Calculated properties

crystal	symmetry	system	functional	remark	result
hydroxylated (101) face of α-cristobalite SiO2 with 4.9 OH nm⁻² present as single silanols	-	band of the Si-O stretch of OH bonded to Si (mixed with the motion of the slab's own bonds; one mode per cell) at the reacting site after the step O-HfCl3* + H2 → O-HfHCl2* + HCl (earlier: HfCl4 binds at O-H and loses Cl as HCl), 1.6 nm² supercell	r2SCAN+rVV10	such values missed their lab check in r2SCAN+rVV10; the product may have lower forms	harm. freq. 927 cm-1; harmonic frequency ω of the deuterated analog (D for H) 904 cm-1
Mo3Al	Pm-3n	aluminum-site antimony	optB86b-vdW on r2SCAN geometries	not checked against measurements	defect formation energy of dissolved Sb, chemical potentials fixed by bulk Sb and bulk Al 1.21 eV
bare Pt(111) facet	-	reaction Cu(acac)2 → Cu(acac)* + acac* (dissociative adsorption), surface cell area 1.07 nm²	RPBE//r2SCAN+rVV10	r2SCAN+rVV10 missed its lab check on barriers; a higher saddle may lie on the way; crowded by its periodic images; its electronic state is in doubt; the saddle covers only a later part of the step	energy barrier measured from the adsorbed state 0.45 eV; ΔE_TS with reactants at infinite separation as reference 1.33 eV
Si dangling bond (backed by two Si and one O) with added O near the interface of HfO2/SiO2 on Si(001)	-	0.6 Å below the upper SiO2/Si(001) interface (interface 1), in the Si	HSE	one site in one model; this method missed its lab check	isotropic part of the 17O hyperfine tensor at the atom with the largest spin, charge state 0 -13.7 MHz
α-Al2O3	R-3c	complex formed by aluminum-site calcium and aluminum-site calcium, lowest-energy configuration for each charge state	HSE	the pair may not be bound; not checked against measurements	change in defect formation energy at -1.5% volumetric strain under hydrostatic deformation, charge state -2, Fermi level at the VBM 617 meV; change in defect formation energy at +1.5% volumetric strain under hydrostatic deformation, charge state -2, Fermi level at the VBM -607 meV; E_form(ε_biax = -2%) − E_form(ε_biax = 0), (001) plane, q = -2, E_F = E_V 1500 meV; E_form(ε_biax = +2%) − E_form(ε_biax = 0), (001) plane, q = -2, E_F = E_V -1886 meV; strain-induced shift in formation energy for the lowest-energy defect orientation, uniaxial stress along [100], -1% strain, q = -2, E_F = E_VBM 234 meV; strain-induced shift in formation energy for the lowest-energy defect orientation, uniaxial stress along [100], +1% strain, q = -2, E_F = E_VBM -360 meV
cubic ZnSe	-	selenium-on-zinc antisite, net spin moment: 1 μB for charge +1, 0 μB for charge 0	DD-r2SCAN	such values missed their lab check	PL band width W(0 K) for electron capture by the +1 state 0.25 eV; emission bandwidth at 0 K for hole capture by a center of charge 0 0.14 eV
amorphous Si2N2O with 1.7 NH2, 3.4 OH and 3.4 NH per nm²	-	C atom (bonded to 3 H and O; one of 4 alike) of intact adsorbed Hf(OMe)4, coverage 0.85 per nm²	HSE06 ΔSCF on r2SCAN+rVV10 geometries	its lab check passed, but had no case like this; one small patch, and a learned potential made the glass; the surface is metastable, as it has a lower form	C 1s core-level binding energy (CLBE, from the surface's pre-adsorption vacuum level, aligned to one measured peak) 291.23 eV
SiBCN glass (H atomic fraction 8%, model stoichiometry Si28B24N54C8H10)	-	reaction B-C + HBr → B-Br + H-C of one molecule with one B-C bond, at one 1.65 Å bond picked as typical, with the attacked B bonded to 2 N and 1 C, and the leaving C to 3 B and 1 Si at angles of 103°, 113° and 117° to the bond, in the product	r2SCAN+rVV10	the glass is a bond-switching model; the molecule splits at another bond first	distance of the departing carbon atom from the attacked boron atom 2.89 Å; B···Br separation of the attacked centre and the guest molecule's Br 1.98 Å; internuclear distance r from the transferred H to the Br of the attacking molecule 2.80 Å; interatomic distance between the departing C and the migrating H 1.09 Å
NH3 adsorbed on the Mo(321) surface with 2.4 preadsorbed Cp ligands per nm²	-	1.67 nm² surface supercell	optB88-vdW//rev-vdW-DF2	the same calculation in rev-vdW-DF2 missed its lab check on clean surfaces; the layer has a lower arrangement that the search missed; the clean surface's cell may differ in width	coverage-induced change in adsorption energy from the clean surface (positive if weaker) 0.49 eV
gas-phase reaction Ru(chd)(CO)2 + HOSiH2OSiH2OH → RuH(OSiH2OSiH2OH)(chd)(CO)2	-	second reactant: a molecular model of a pair of neighbouring silanols; surface modeled: silica; chd: 1,3-cyclohexadiene	PBE0-D3(BJ)//ωB97X-D3(BJ)	not checked against measurements; the new group bends back onto the metal, which a surface may not allow	ΔH of reaction at 298 K -55.5 kJ mol⁻¹
wurtzite AlN	P63mc	Ta on Al's site, charge -1, spin 3/2, about Cs symmetry, nucleus: Al with 4 N at 1.85 to 1.91 Å, 5.25 Å from the atom with the most spin	DD-PBE0 on HSE06 geometries	sensitive to the k-mesh	Voronoi spin population of the atom 0.014 electrons
HfZrO4	Pc	hafnium-site germanium, net spin moment: 1 μB for charge +1, 0 μB for charge 0	HSE	the host also self-traps holes; such energies were too low in their lab check	vertical photoionization energy for hole emission from charge state +1 2.22 eV
Sn-substituted ZrO2 with the tetragonal P42/nmc structure and an Sn cation fraction of 6.25%	-	polar-phase (111) in-plane lattice, ε_∥ = -2%, this phase in its lowest-energy epitaxial orientation, single quasirandom Zr30Sn2O64 supercell	GGA-PBEsol	not checked against measurements; the tetragonal cell is distorted, and is tetragonal only on average	orientationally averaged ε_∞ 5.24
hydroxylated m-HfO2(-111) (2.3 terminal OH and 2.3 μ-OH per nm²)	-	band of the C-F stretch of CF bonded to C and two F (one mode per cell) at the reacting site after the step OH* + CF3COOH → O2CCF3* + H2O, 1.3 nm² supercell	rev-vdW-DF2	the product may have lower forms	average bond length for the stretching mode 1.348 Å
amorphous Ga-Zn-O with Ga:Zn = 5:1	-	O atom (bonded to 2 Ga and 1 Zn; 2.55 Å from the defect) at interstitial H (charge +1; as a hydroxyl; nearest metals Ga at 2.5 Å, Ga at 2.5 Å, Ga at 2.8 Å, Zn at 3.1 Å and Zn at 3.3 Å)	HSE06 on r2SCAN geometries	such values missed their lab check; a learned potential made the glass	¹⁷O quadrupolar coupling constant C_Q 5.69 MHz
aqueous conversion of [Zr(C6H5O3)(OH)3(H2O)] (distorted octahedral, singlet, ligand bound by 1 carbonyl O and 1 phenolic O) to [Zr(C6H5O3)(OH)3(H2O)2] (pentagonal bipyramidal, singlet, ligand bound by 1 carbonyl O and 1 phenolic O)	-	balanced by liquid water; ligand, in any protonation state: maltolate	ωB97M-V/SMD//B3LYP-D4 with no outer waters	not checked against measurements	Gibbs energy change under standard-state conditions at 25 °C 25.6 kJ mol⁻¹
gaseous CoEt(CO)3	-	name: tricarbonyl(ethyl)cobalt	binary-encounter-Bethe (BEB) theory on G0W0 levels//ωB97X-D3(BJ)	not checked against measurements	peak total electron-impact ionisation cross-section 18.9 Å²; electron energy at the peak of the ionisation cross section 94 eV
adsorbate-free (100) surface of Si0.5Ge0.5 with p(2×2)-ordered tilted dimers	-	C atom (bonded to H and 2 C; one of 5 alike) of intact adsorbed aniline, θ = 0.82 nm⁻²	PBEsol ΔSCF on r2SCAN+rVV10 geometries	not checked against measurements; one random arrangement of the alloy; less sure, as electrons probably drifted into a level that the hole pulls down	C 1s binding energy shift referenced to the C bonded to H and 2 C in gas-phase C6H5NH2, average of 5 such atoms 0.09 eV
reaction [Ti(H2O)6]³⁺ + C2H4NO2⁻ ⇌ [Ti(C2H5NO2)(OH)(H2O)4]²⁺ + H2O in aqueous solution	-	ligand, in any protonation state: glycinate	r2SCAN-D4/SMD//B3LYP-D4 with 12 explicit outer waters	the same calculation in ωB97M-V/SMD missed its lab check; the method's mean absolute error on like measurements is 2.9 log units	log10 of the association constant at 25 °C 9.8
Ge(001)-(2×1):H surface, apart from the reacting sites	-	reaction GeCl3* + H* → GeCl2* + HCl(g) (elimination from an adsorbed fragment; the group's Cl leaves with the other site's H) at neighbouring atoms of two dimers in one row (Ge-GeCl3 and Ge-H), surface cell area 2.56 nm²	HSE06-D3(BJ)//r2SCAN+rVV10	not checked against measurements	activation barrier 2.20 eV
(001) surface of SnF4	-	reaction Sn* + 4 F* + 4 CH3COOH(g) → Sn vacancy + Sn(CH3COO)4(g) + 4 HF(g) at a top Sn atom (originally bonded to 6 F), surface unit cell of 1.65 nm²	r2SCAN+rVV10	this method missed its lab check on which materials etch	ΔE_rxn per atom removed (overall reaction) 3.85 eV
4H-SiC	-	complex formed by silicon-site boron and silicon-site scandium, 4H polytype, charge 0, C1 symmetry, local vibrational mode: the highest of 3, mainly a stretch of C-B	r²SCAN	may lie within the host's longitudinal optical band	¹¹B→¹⁰B isotope shift of the harmonic frequency for the defect's B atom 19.3 cm-1
Ni(CO)4 adsorbed on (111)-oriented, Ni/Si-terminated NiSi after prior adsorption of 5.2 Cl atoms per nm²	-	1.16 nm² surface supercell	optB88-vdW//rev-vdW-DF2	the same calculation in rev-vdW-DF2 missed its lab check on clean surfaces; an adsorbed state may be short-lived	energy of adsorption (negative = exothermic) -0.52 eV
V_Se–Ni_Pt defect complex in free-standing 1L 1T-PtSe2	-	-	HSE	such values missed their lab check	charge-state transition level (-1/-2) referenced to the VBM 2.22 eV; charge-state transition level (-1/-2) under the CBM -0.24 eV; (-1/-2) charge transition level relative to the vacuum level -3.91 eV